Calculated properties

## the third transition state in the aqueous oxidation of the Ge-Si bond of GeH2(SiH3)-SiH3 (a cluster model of SiGe) by H2O2, 6 further explicit waters, etchant at 1 mol/L, multistep oxidation; at this point: Ge-O forms, O-O breaks and H transfer
ωB97M-V/SMD//B3LYP-D4 results
Ge-Si WBO (bond to leaving group): 0.23
IAO-derived charge of the germanium center: -0.36 e
IAO atomic charge on the departing Si atom: 0.91 e
Wiberg bond order (WBO) of the forming germanium–oxygen bond: 0.06

## the reaction Al(C2H5)3* → Al(C2H5)2* + C2H5* on Al-terminated γ-TiAl(110) precovered with 8.8 Cl per nm², 1.37 nm² cell
rev-vdW-DF2 results
remark: this method missed its lab check on clean surfaces' barriers; the surface itself rearranges; counts from the reactant's rearranged layer; the top may be too high, as its layer is in a higher form than the reactant's; the search may have missed a lower arrangement of the layer; may include a further rebuilding of the surface; the layer is metastable; any barrier to entering the layer is left out
transition-state energy referenced to the vapour-phase reactant: -0.25 eV

## a free-standing (0001) film of 7 cation layers cut from wurtzite (P63mc) GaN, 2×2 cell, with 3 × (OH⁻ added on the positive face and H⁺ added on the negative face), doped with 1 In for Ga per 35 Å² cell, dopants in the outermost cation layer at the polarization's positive face
r2SCAN+rVV10 results
remark: this method missed its lab check
In dopant segregation energy referenced to the mid-film position, negative for favorable segregation: -1.356 eV per In

## hexagonal La2O3 (space group P-3m1), N on O's site next to Zr on La's site, charge +3, spin 1/2, on the O site with 4 La at a mean 2.39 Å, about C1 symmetry, nucleus: N with 1 O at 1.36 Å, 1 Zr at 2.25 Å and 3 La at 2.57 to 3.26 Å, part of the defect and with the most spin
HSE results
isotropic ¹⁴N hfcc: 23.7 MHz
¹⁴N dipolar HFCC A_dip (A∥ = A_iso + 2A_dip): 33.9 MHz
¹⁴N quadrupole coupling constant e²qQ/h: -6.60 MHz
quadrupole asymmetry parameter: 0.45
Voronoi atomic spin population ρ: 0.676 electrons
integrated s spin density inside the atomic PAW sphere: 0.017 electrons